Computed values

| compound | system | functional | remark | result |
|---|---|---|---|---|
| amorphous Al2O3 with 7.2 F per nm² | N atom (bonded to N and O) of intact adsorbed N2O, coverage 0.90 per nm² | r2SCAN on r2SCAN+rVV10 geometries | one small patch, and a learned potential made the glass; the surface is metastable, as it has a lower form; less sure, as electrons probably drifted into a level that the hole pulls down | final-state Bader charge of N, including the core-hole charge -0.37 e; ΔN$_{Bader}$ of the adsorbate (core-hole state minus ground state, overestimates charge transfer) 0.37 |
| freestanding HfO$_{2}$ membrane with (100) faces and 6 cation layers, derived from the centrosymmetric Pbcn polymorph | indexed on a 4.9 × 5.7 × 5.2 Å cell, in-plane lattice relaxed, with areas as cut, bare | HSE06 on r2SCAN+rVV10 geometries | this method missed its lab check; the k-mesh can miss a band edge | IP (bulk VBM, average of both sides) 9.07 eV |
| hafnon (HfSiO$_{4}$) | $\mathrm{N_{O}}$ defect, charge -1, Cs symmetry, local vibrational mode: the highest of 2, mainly a stretch of Si-N | RPBE at r2SCAN's lattice | its lab check passed, but had no case like this; may lie within the host's longitudinal optical band | harmonic frequency 1137 cm⁻¹ |
| amorphous TiO$_{2}$ at a coverage of 4.1 OH/nm² after conversion of one O-H* site to O-Ru(CO)$_{3}$(tmm·H)* by Ru(tmm)(CO)$_{3}$ with no gaseous byproduct | H2 adsorbed, 1.46 nm² cell, gas at 10 Pa | transition-state theory on ωB97M-V//r2SCAN+rVV10 | not checked against measurements; one patch of a glass that a learned potential made | log10 θ$_{mol}$,eq (fractional, non-reactive) at 250 °C -8.4 |
| Si-doped t-HfO$_{2}$ (P42/nmc, 6.25% Si on cation sites) | clamped to the polar phase's (001) plane at 0% biaxial strain, in its own lowest orientation, one quasi-random Hf30Si2O64 cell | r²SCAN | not checked against measurements; the tetragonal cell is distorted, and is tetragonal only on average | shortest axis of the pseudocubic unit cell 4.997 Å; pseudocubic lattice parameter b$_{pc}$, with a$_{pc}$ ≤ b$_{pc}$ ≤ c$_{pc}$ 5.048 Å; longest edge of the pseudocubic cell 5.298 Å |
| Mo(CH$_{3}$)F$_{5}$ adsorbate on Mo(321) | - | rev-vdW-DF2 | this method missed its lab check; some starts fell apart, so it may be short-lived | ΔE$_{form}$ (ref. Mo(s), CH$_{4}$(g), HF(g), H$_{2}$(g)) -4.10 eV |
| polar orthorhombic (Pca21) ZrO2 with Y on 12.5% of the cation sites and Mo on 6.25% of the cation sites | stress-free, one quasi-random Zr26Y4Mo2O64 cell | r²SCAN | - | mean static dielectric constant at fixed strain 27.8; static dielectric constant along the long a axis at fixed strain 21.6; low-frequency dielectric constant along [010], clamped cell 30.5; κ along the polar axis c (static, fixed strain) 31.2 |
| β-Si3N4(0001) with 6.0 OH and 6.0 NH per nm² | reaction O-H* + Ru(EtCp)2 → O-Ru(EtCp)* + EtCpH (Ru(EtCp)2 = bis(ethylcyclopentadienyl)ruthenium) at a full inhibitor layer of bis(dimethylamino)dimethylsilane (bound by SiMe2(NMe2)2 + H* → SiC4H12N* + C2H7N; 2.0 per nm²), less one molecule per cell,, 1.50 nm² cell, gas at 10 Pa | transition-state theory on rev-vdW-DF2//r2SCAN+rVV10 | not checked against measurements; from a constrained structure, not a true saddle; the slab has a lower form; with estimated vibrations | log10 of the net rate per site in s⁻¹ at 150 °C, ignoring competing reactions -15.4; log10 of the net rate per site in s⁻¹ at 250 °C, ignoring competing reactions -11.5; log10 of the net rate per site in s⁻¹ at 350 °C, ignoring competing reactions -8.8 |